Relaxed structures from a DFT study of the etch step (*NH)SiF(CH3)2 + HF(g) + H2O(g) → *NH2 + H2O(g) + SiF2(CH3)2(g) (HF breaking the last Si-N back bond, with H2O as the proton's relay) on α-cristobalite SiO2(101) with 4.9 single silanols per nm²

They can include metastable forms, forms that only their symmetry keeps from distorting, and reference structures, such as a clean host or a free molecule. Many lattices were held, and may come from another functional. Learned potentials proposed many of the starting structures, and made any amorphous part.

A slab (2 C, 2 F, 25 H, 1 N, 64 O and 33 Si atoms), relaxed in r2SCAN+rVV10 with the first 40 atoms held:
127
Lattice="12.8567 0 0 -2.0524 12.6918 0 0 0 25" pbc="T T F"
H 7.08 2.814 6
H 3.353 5.987 6
H -0.375 9.16 6
H 8.755 12.333 6
H 1.73 0.184 6.474
H 10.859 3.357 6.474
H 7.132 6.53 6.474
H 3.405 9.703 6.474
O 5.86 1.102 7.332
O 2.133 4.275 7.332
O 11.262 7.448 7.332
O 7.535 10.621 7.332
Si 6.589 2.542 7.355
Si 2.862 5.715 7.355
Si -0.866 8.888 7.355
Si 8.264 12.061 7.355
Si 2.254 0.295 7.843
O 9.267 0.518 7.774
Si 11.383 3.467 7.843
O 5.539 3.691 7.774
Si 7.656 6.64 7.843
O 1.812 6.864 7.774
Si 3.929 9.813 7.843
O 10.941 10.037 7.774
O 0 2.816 7.898
O 9.129 5.989 7.898
O 5.402 9.162 7.898
O 1.675 12.335 7.898
Si 5.232 0.017 8.345
O 2.383 1.84 8.29
Si 1.505 3.19 8.345
O 11.512 5.013 8.29
Si 10.634 6.363 8.345
O 7.785 8.186 8.29
Si 6.907 9.536 8.345
O 4.058 11.358 8.29
O 7.806 2.577 8.414
O 4.078 5.75 8.414
O 0.351 8.923 8.414
O 9.481 12.096 8.414
Si 1.642 8.064 8.848
Si 10.776 11.237 8.847
Si 9.11 1.721 8.852
O 10.41 2.677 8.865
Si 5.379 4.896 8.858
O 6.683 5.849 8.865
O 2.954 9.012 8.869
O -0.771 12.187 8.868
O 1.547 3.835 9.82
O 10.707 7.013 9.812
O 5.236 0.606 9.853
O 6.942 10.133 9.851
O 1.367 7.482 10.328
O 10.522 10.657 10.329
O 8.939 1.158 10.356
O 5.206 4.366 10.378
O 0.19 2.072 11.208
O 9.253 5.294 11.162
Si 10.03 6.714 11.233
Si 4.644 0.36 11.336
Si 0.903 3.525 11.261
O 5.456 8.506 11.279
Si 6.309 9.886 11.314
O 1.828 11.625 11.391
O -0.171 4.678 11.617
O 8.99 7.9 11.559
O 3.628 1.564 11.701
O 5.346 11.12 11.692
Si 1.9 7.615 11.846
Si 11.085 10.797 11.838
Si 9.46 1.361 11.879
Si 5.689 4.554 11.917
O 3.376 6.967 11.92
O -0.311 10.119 11.912
O 10.935 0.746 12.09
O 7.175 3.965 12.135
O 9.558 2.926 12.279
Si 8.732 4.307 12.345
Si 4.856 7.443 12.346
O 2.053 9.158 12.308
O -1.62 12.347 12.27
O 5.836 0.395 12.429
Si 12.493 1.058 12.355
O 2.069 3.578 12.379
O 5.761 6.109 12.377
O 11.173 6.714 12.375
Si 1.177 10.525 12.395
O 7.461 9.815 12.457
Si -0.386 5.821 12.746
Si 8.821 8.985 12.747
O 8.432 0.585 12.845
Si 3.387 2.74 12.795
O 0.903 6.794 12.823
O 10.06 10.016 12.816
Si 5.117 12.259 12.832
O 4.669 3.724 12.855
O -0.142 1.762 13.809
O 8.979 5.064 13.776
O 4.869 8.12 13.839
H 4.493 9.011 13.905
O 1.087 11.053 13.914
H 9.879 4.985 14.132
H 8.824 7.206 14.087
H 0.75 1.697 14.179
O -0.764 5.116 14.165
O 8.695 8.166 14.156
O 3.014 2.135 14.253
H -0.401 4.237 14.33
H 1.69 11.717 14.27
N 4.905 11.535 14.356
H 3.663 1.576 14.701
H 5.765 11.087 14.688
F 4.806 0.166 15.136
H 5.964 8.072 15.358
H 7.481 8.246 15.436
Si 4.087 12.111 15.769
H 7.281 1.574 16.015
O 6.674 8.292 15.989
H 2.812 10.051 16.166
H 6.591 9.678 16.328
F 6.544 10.67 16.462
C 7.022 0.75 16.686
C 3.387 10.743 16.788
H 7.946 0.359 17.118
H 4.177 10.186 17.296
H 6.406 1.15 17.496
H 2.712 11.144 17.549

A slab (2 C, 2 F, 25 H, 1 N, 64 O and 33 Si atoms), relaxed in r2SCAN+rVV10 with the first 40 atoms held:
127
Lattice="12.8567 0 0 -2.0524 12.6918 0 0 0 25" pbc="T T F"
H 7.08 2.814 6
H 3.353 5.987 6
H -0.375 9.16 6
H 8.755 12.333 6
H 1.73 0.184 6.474
H 10.859 3.357 6.474
H 7.132 6.53 6.474
H 3.405 9.703 6.474
O 5.86 1.102 7.332
O 2.133 4.275 7.332
O 11.262 7.448 7.332
O 7.535 10.621 7.332
Si 6.589 2.542 7.355
Si 2.862 5.715 7.355
Si -0.866 8.888 7.355
Si 8.264 12.061 7.355
Si 2.254 0.295 7.843
O 9.267 0.518 7.774
Si 11.383 3.467 7.843
O 5.539 3.691 7.774
Si 7.656 6.64 7.843
O 1.812 6.864 7.774
Si 3.929 9.813 7.843
O 10.941 10.037 7.774
O 0 2.816 7.898
O 9.129 5.989 7.898
O 5.402 9.162 7.898
O 1.675 12.335 7.898
Si 5.232 0.017 8.345
O 2.383 1.84 8.29
Si 1.505 3.19 8.345
O 11.512 5.013 8.29
Si 10.634 6.363 8.345
O 7.785 8.186 8.29
Si 6.907 9.536 8.345
O 4.058 11.358 8.29
O 7.806 2.577 8.414
O 4.078 5.75 8.414
O 0.351 8.923 8.414
O 9.481 12.096 8.414
Si 9.107 1.724 8.852
O 10.412 2.674 8.866
Si 5.372 4.891 8.852
O 6.68 5.841 8.867
Si 1.654 8.068 8.851
O 2.955 9.025 8.864
Si 10.78 11.235 8.851
O -0.776 12.194 8.867
O 5.28 0.665 9.818
O 1.498 3.818 9.834
O 10.684 6.979 9.835
O 6.914 10.177 9.827
O 5.115 4.313 10.338
O 10.582 10.628 10.337
O 8.929 1.177 10.364
O 1.482 7.504 10.352
Si 4.589 0.39 11.241
O 9.192 5.316 11.215
O 5.529 8.456 11.245
O 1.74 11.671 11.174
O 0.066 2.188 11.316
Si 0.861 3.607 11.301
Si 10.01 6.716 11.275
Si 6.279 9.893 11.28
O 3.56 1.587 11.57
O 8.992 7.935 11.584
O -0.13 4.819 11.665
O 5.234 11.07 11.658
Si 9.376 1.384 11.906
Si 5.641 4.472 11.861
Si 1.96 7.724 11.884
Si 11.064 10.833 11.87
O 7.116 3.835 11.977
O 3.425 7.097 12.135
O -0.309 10.248 12.109
O 10.839 0.753 12.181
O -1.692 12.408 12.212
Si 8.618 4.304 12.349
O 5.776 6.027 12.28
O 2.097 9.295 12.258
Si 1.232 10.652 12.334
O 5.733 0.375 12.384
Si 12.399 1.091 12.381
O 9.489 2.935 12.353
O 2.053 3.593 12.394
O 11.133 6.715 12.436
Si 4.98 7.429 12.384
O 7.457 9.929 12.386
Si 3.346 2.69 12.738
Si 8.763 9.041 12.744
O 8.307 0.589 12.821
O 4.636 3.662 12.842
Si -0.346 5.943 12.83
O 0.888 6.988 12.827
O 10.034 10.045 12.837
Si 5.019 12.23 12.768
O 8.681 5.08 13.768
O 5.214 8.114 13.845
O 1.444 11.396 13.779
O -0.238 1.649 13.907
H 3.195 0.966 14.146
O 2.998 1.914 14.132
O 8.413 8.294 14.148
H 2.352 11.357 14.118
H 0.668 1.875 14.173
H 8.7 7.372 14.227
H 6.131 8.107 14.161
O -0.398 5.318 14.304
H 4.9 10.52 14.341
N 4.79 11.532 14.313
H 9.211 4.678 14.491
H 11.672 4.898 14.69
H 6.764 1.917 14.779
H 11.436 1.605 15.14
F 10.324 4.114 15.535
H 5.334 1.37 15.65
C 6.427 1.388 15.677
H 10.465 3.077 15.677
H 10.046 1.164 15.78
O 10.767 1.815 15.831
Si 5.097 12.383 15.781
F 6.705 12.609 15.937
H 6.726 1.986 16.543
H 5.07 10.383 17.205
C 4.592 11.367 17.233
H 3.51 11.212 17.258
H 4.886 11.854 18.166

A slab (2 C, 1 F, 22 H, 1 N, 63 O and 33 Si atoms), relaxed in r2SCAN+rVV10 with the first 40 atoms held:
122
Lattice="12.8567 0 0 -2.0524 12.6918 0 0 0 25" pbc="T T F"
H 7.08 2.814 6
H 3.353 5.987 6
H -0.375 9.16 6
H 8.755 12.333 6
H 1.73 0.184 6.474
H 10.859 3.357 6.474
H 7.132 6.53 6.474
H 3.405 9.703 6.474
O 5.86 1.102 7.332
O 2.133 4.275 7.332
O 11.262 7.448 7.332
O 7.535 10.621 7.332
Si 6.589 2.542 7.355
Si 2.862 5.715 7.355
Si -0.866 8.888 7.355
Si 8.264 12.061 7.355
Si 2.254 0.295 7.843
O 9.267 0.518 7.774
Si 11.383 3.467 7.843
O 5.539 3.691 7.774
Si 7.656 6.64 7.843
O 1.812 6.864 7.774
Si 3.929 9.813 7.843
O 10.941 10.037 7.774
O 0 2.816 7.898
O 9.129 5.989 7.898
O 5.402 9.162 7.898
O 1.675 12.335 7.898
Si 5.232 0.017 8.345
O 2.383 1.84 8.29
Si 1.505 3.19 8.345
O 11.512 5.013 8.29
Si 10.634 6.363 8.345
O 7.785 8.186 8.29
Si 6.907 9.536 8.345
O 4.058 11.358 8.29
O 7.806 2.577 8.414
O 4.078 5.75 8.414
O 0.351 8.923 8.414
O 9.481 12.096 8.414
Si 9.105 1.72 8.852
O 10.409 2.675 8.866
Si 5.378 4.892 8.855
O 6.681 5.848 8.866
Si 1.651 8.066 8.855
O 2.955 9.02 8.867
Si 10.781 11.239 8.855
O -0.773 12.194 8.866
O 5.261 0.665 9.817
O 1.529 3.828 9.826
O 10.656 7.004 9.823
O 6.907 10.179 9.825
O 8.909 1.149 10.35
O 5.182 4.32 10.356
O 1.454 7.503 10.358
O 10.59 10.678 10.361
Si 4.579 0.408 11.249
O 0.049 2.167 11.226
O 9.167 5.355 11.23
O 5.468 8.504 11.249
O 1.747 11.676 11.213
Si 0.845 3.58 11.261
Si 9.969 6.764 11.258
Si 6.24 9.932 11.271
O 3.541 1.606 11.565
O -0.168 4.793 11.589
O 8.961 7.983 11.581
O 5.209 11.126 11.623
Si 9.366 1.37 11.888
Si 5.639 4.519 11.899
Si 1.912 7.707 11.9
Si 11.046 10.888 11.903
O 10.836 0.759 12.145
O 7.115 3.922 12.158
O 3.385 7.102 12.152
O -0.333 10.296 12.161
O 9.492 2.937 12.262
O 5.745 6.083 12.288
O 2.025 9.271 12.292
O -1.702 12.453 12.292
O 5.73 0.441 12.381
Si 12.38 1.145 12.379
O 1.998 3.584 12.398
Si 8.661 4.317 12.377
O 11.125 6.773 12.391
Si 4.934 7.474 12.39
O 7.41 9.963 12.387
Si 1.218 10.666 12.374
Si 3.321 2.71 12.733
Si -0.409 5.908 12.742
Si 8.724 9.092 12.742
O 8.303 0.595 12.827
O 4.587 3.713 12.832
O 0.857 6.912 12.836
O 9.997 10.087 12.84
Si 4.995 12.259 12.769
O -0.254 1.863 13.829
O 8.899 5.014 13.833
O 1.477 11.395 13.816
O 5.153 8.166 13.85
O 3.002 1.939 14.135
O 8.365 8.347 14.145
H 2.409 11.373 14.101
H 3.228 0.998 14.165
H 0.645 1.805 14.183
H 9.806 4.971 14.173
O -0.758 5.17 14.153
H 6.069 8.184 14.168
H 4.817 10.481 14.236
H -0.443 4.265 14.268
H 8.719 7.459 14.281
N 4.687 11.492 14.262
H 7.063 1.822 14.986
H 5.392 1.466 15.436
C 6.436 1.305 15.719
Si 4.817 12.204 15.837
F 6.338 12.103 16.336
H 6.595 1.79 16.686
H 2.731 11.271 16.786
H 4.096 10.171 17.01
C 3.797 11.224 17.027
H 3.928 11.588 18.05
